Calculated properties

gaseous AlCl2(NH2)⁻, doublet, anion of: amidodichloroaluminium | ωB97X-D3(BJ) | maximum Hirshfeld spin population on a single Cl atom: 0.09 | Hirshfeld spin density on the amido ligand: 0.07
gaseous SbCl2(NCO)⁻, doublet, anion of: dichloro(isocyanato)antimony | ωB97X-D3(BJ) | maximum Hirshfeld spin population on a single Cl atom: 0.06 | Hirshfeld spin population on the isocyanato ligand: 0.08
gaseous TaCl4(NSi2H6)⁻, doublet, anion of: tetrachloro(disilylamido)tantalum | ωB97X-D3(BJ) | maximum Hirshfeld spin population on a single Cl atom: 0.06 | Hirshfeld spin population on the disilylamido ligand: 0.01
gaseous PCl2(SH)⁻, doublet, anion of: dichloro(sulfanyl)phosphine | ωB97X-D3(BJ) | maximum Hirshfeld spin population on a single Cl atom: 0.06 | Hirshfeld spin population on the sulfanyl ligand: 0.16
gaseous MoCl4(PMe3)⁺, doublet, cation of: tetrachloro(trimethylphosphine)molybdenum | ωB97X-D3(BJ) | maximum Hirshfeld spin population on a single Cl atom: 0.08 | Hirshfeld spin density on the trimethylphosphine ligand: -0.01
gaseous AlCl3(NHMe2)⁻, doublet, anion of: trichloro(dimethylamine)aluminium | ωB97X-D3(BJ) (remark: the ion is at best metastable) | maximum Hirshfeld spin population on a single Cl atom: 0.13 | Hirshfeld spin population on the dimethylamine ligand: 0.03
gaseous HfCl4(py)⁻, doublet, anion of: tetrachloro(pyridine)hafnium | ωB97X-D3(BJ) | maximum Hirshfeld spin population on a single Cl atom: 0.01 | Hirshfeld spin population on the pyridine ligand: 0.88
gaseous SiCl3(OSiH3)⁻, doublet, anion of: trichloro(siloxy)silane | ωB97X-D3(BJ) | maximum Hirshfeld spin population on a single Cl atom: 0.19 | Hirshfeld spin population on the siloxo ligand: 0.03